{"compound": "Mn2Ge", "space_group": "P63/mmc", "method": "LDA, by a search for non-collinear orders", "net magnetisation with non-collinear spins allowed [μB per formula unit]": 2.70}
{"compound": "YMnSi", "space_group": "P4/nmm, No. 129", "method": "r²SCAN, by a search for non-collinear orders", "net magnetisation with non-collinear spins allowed [μB per formula unit]": 0.00}
{"compound": "MnNbI4", "space_group": "P-3m1, No. 164", "method": "r²SCAN+U+rVV10, by a search for non-collinear orders", "net magnetisation with non-collinear spins allowed [μB per formula unit]": 4.98}
{"compound": "Ca2Mn5Al3", "space_group": "I4/mmm, No. 139", "method": "LDA, by a search for non-collinear orders", "net magnetisation with non-collinear spins allowed [μB per formula unit]": 5.45}